inverse Heusler Fe2CoSi (space group F-43m), (110) surface
functional: r2SCAN
workfunction: 4.8 eV

monoclinic SnCa₄Ge (space group #11)
functional: r2SCAN
modulus of elasticity in shear: 20 GPa
Young's modulus: 51 GPa

CdIn2GeN4 (space group Pmn21)
functional: the study of doping limits (r2SCAN, against HSE06's band edges)
lowest Fermi level attainable by p-type doping, referenced to the VBM: 2.20 eV
n-type Fermi-level pinning position below the conduction band edge: -1.68 eV

MoHg8P15 (space group Cm)
functional: r2SCAN+rVV10
magnetic moment per atom: 0.0 μ_B/atom